Crystal	System	Theory	Remark	q_stable at EF = E_VBM of orthorhombic Hf0.5Zr0.5O2 [e]	Lowest-formation-energy charge state at the CBM of orthorhombic Hf0.5Zr0.5O2 [e]
interstitial H near the interface of orthorhombic Hf0.5Zr0.5O2(100) on amorphous Al2O3	3.6 Å into the amorphous Al2O3 from interface 1, bonded to 1 O at charge +1, bonded to 2 Al at charge -1	HISS	one site in one model; shallow levels aren't counted; includes a wider rearrangement of the stack	1	-1